Calculated properties

| compound | symmetry | case | method | remark | result |
|---|---|---|---|---|---|
| LaCl3(10-10) | - | reaction La(acac)* + Cl* + Hacac(g) → La(acac)2* + HCl(g) at a top La atom (originally bonded to 8 Cl), 1.96 nm² cell | r2SCAN+rVV10 | not checked against measurements | ΔE_uptake of the ligand -0.23 eV |
| H3O⁺-assisted cleavage of the Si–N bond of Si(NH2)F2-N(SiH3)2 (a Si3N4 model cluster) by HF in water | - | extra explicit H2O: 3, etchant: 1 mol/L, preassociated, mechanism: associative | ωB97M-V/SMD//B3LYP-D4 | this method missed its lab check; probably overstates the barrier, as another protonated group would leave first; ωB97M-V's Si-N barriers are far below those from measured etch rates | gas-phase electronic contribution to ΔG‡ at 25 °C 130.5 kJ mol⁻¹; implicit-solvent correction to the activation free energy at 25 °C -97.0 kJ mol⁻¹; ΔZPE‡ at 25 °C -0.1 kJ mol⁻¹; thermal contribution to the activation enthalpy (excluding zero-point energy) at 25 °C -2.2 kJ mol⁻¹; −TΔS‡ at 25 °C 2.7 kJ mol⁻¹ |
| amorphous In-Ga-Zn-O (In:Ga:Zn = 2:3:1) | - | O atom (bonded to 1 In, 2 Ga and 1 Zn; 2.49 Å from the defect) at an O vacancy holding one H (charge +1; as H on metal; the missing O was bonded to 1 In and 2 Ga; nearest metals Ga at 1.8 Å, In at 2.2 Å, Ga at 2.9 Å, Ga at 3.4 Å and Ga at 3.6 Å) | r2SCAN | not checked against measurements; a learned potential made the glass; includes a lasting rearrangement of the glass; without the cell's charged background, about 0.2 eV higher per unit of positive charge; with the core hole its sign may differ | initial-state chemical shift of the O 1s binding energy from its mean in the defect-free film 0.38 eV; O 1s binding energy shift without final-state effects, relative to the same atom in the absence of the defect -0.01 eV |
| amorphous form of Ga2O3 | - | O atom (bonded to 3 Ga; 1.85 Å from the defect) at interstitial H (charge -1; as a hydroxyl; nearest metals Ga at 2.4 Å, Ga at 2.5 Å, Ga at 2.5 Å, Ga at 2.6 Å and Ga at 2.9 Å) | r2SCAN | not checked against measurements; a learned potential made the glass; metals trap two of the electrons, and in HSE06 such forms are almost never as stable as charge +1; without the cell's charged background, about 0.2 eV higher per unit of positive charge; with the core hole its sign may differ | initial-state chemical shift of the O 1s binding energy from its mean in the defect-free film 0.45 eV; O 1s binding energy shift without final-state effects, relative to the same atom in the absence of the defect 0.03 eV |
| Zn(acac) adsorbed on Ru(0001) | - | acac: acetylacetonate | rev-vdW-DF2 | - | d_min(Zn–Ru), adsorbate Zn to surface Ru 2.44 Å; d_min(H–Ru), adsorbate H to surface Ru 1.95 Å; d_min(O–Ru), adsorbate O to surface Ru 2.20 Å; d_min(C–Ru), adsorbate C to surface Ru 2.21 Å; internal C-H bond length of the adsorbate 1.16 Å; length of the longest C-C bond within the adsorbed species 1.50 Å |
| copper dialuminide | I4/mcm, No. 140 | isolated [110] nanowire with a diameter of 0.62 nm, made, 18 atoms per unit cell, composition Al12Cu6 | PBEsol on rescaled r2SCAN geometries | run without spin, though it may be magnetic | density of states at the Fermi level 0.645 states/(eV atom) |
| gas-phase reaction GaCl2(NHtBu) → GaCl2(NH2) + Me2C=CH2 | - | - | transition-state theory on PBE0-D3(BJ) | not checked against measurements | base-10 logarithm of the high-pressure limiting rate constant (in s⁻¹) at 200 °C -17.4; base-10 logarithm of the high-pressure limiting rate constant (in s⁻¹) at 300 °C -12.0; base-10 logarithm of the high-pressure limiting rate constant (in s⁻¹) at 400 °C -8.1 |
| dissociative electron ionisation of an isolated AlCl(NiPr2) molecule into Al(NiPr2)⁺, atomic chlorine and 2 outgoing electrons | - | - | r2SCAN-D4//ωB97X-D3(BJ) | not checked against measurements | 0 K thermochemical threshold energy 10.75 eV |
| α-Al2O3 | R-3c | P on Al's site, net spin 1 μB at charge -1 and 0 μB at charge -2 | DD-r2SCAN | - | (-1/-2) defect level above the top of the valence band 7.32 eV; (-1/-2) defect level below the bottom of the conduction band 2.83 eV |
| (101) face of alpha-cristobalite SiO2 carrying 4.9 hydroxyls per square nanometre as single silanols | - | N atom (in Cl2H2NZr; bonded to 2 H and Zr; accepting an H bond from O) of the adsorbed product of the step O-ZrCl3* + NH3 → O-ZrCl2(NH2)* + HCl (earlier: ZrCl4 binds at O-H and loses Cl as HCl), adsorbate coverage of 0.61 per nm² | r2SCAN ΔSCF on r2SCAN+rVV10 geometries | not checked against measurements; the product may have lower forms | N 1s core-level shift with respect to N bound to 3 H atoms in gaseous NH3 -1.67 eV; initial-state contribution to the N 1s core-level shift relative to N bonded to 3 H in gas-phase NH3 0.66 eV; final-state contribution to the N 1s core-level shift relative to N bonded to 3 H in gas-phase NH3 -2.33 eV |
| 4H-silicon carbide | - | carbon self-interstitial, 4H polytype, charge -1, Cs symmetry, local vibrational mode: the 3rd highest of 4, mostly of atoms other than the defect's C | r2SCAN | - | proportion of the vibrational mode's kinetic energy localised on one carbon atom 1.43 Å from the defect's carbon 0.69; modal KE fraction (nearby Si, higher value of 2) 0.10; fraction of the mode's kinetic energy on a nearby Si atom (smaller contribution of 2 such atoms) 0.07; mode kinetic energy fraction on the defect C 0.07 |
| hafnium silicate | I41/amd, No. 141 | aluminum interstitial | HSE06 | - | closest aluminum–oxygen distance, charge state +3 1.81 Å; closest aluminum–oxygen distance, charge state +1 1.68 Å |